A Si atom (in C3H9Si; bonded to 3 C, and to Pt of the surface) of the adsorbed product of the step SiHMe3 → SiMe3* + H* on adsorbate-free Pt(111) (adsorbed at a surface density of 0.94 × 10¹⁴ per cm²) was studied in r2SCAN+rVV10 (remark: the program warned about the relaxation's electronic state; the product may have lower forms), where its shortest Si–C bond length equals 1.87 angstrom, its maximum Si–C bond length equals 1.88 angstrom, its adsorbate–substrate bond distance d(Si–Pt) equals 2.35 angstrom and its Δz above the uppermost heavy atom of the adsorbate-free surface equals 2.5 angstrom.